Compound	Symmetry	System	Theory	Remark	net spin magnetic moment per cell [Bohr magnetons]	Maximum site-projected spin moment [Bohr magnetons]
RbAlS2	C2, no. 5	Al-site Zn (site 1 of 2), x_Zn = 25%	PBEsol	-	1	0.115
RbMnCl2Br	I4/mcm, no. 140	neutral Br vacancy, supercell of 30 atoms	LDA+U	doubtful	0.009	4.497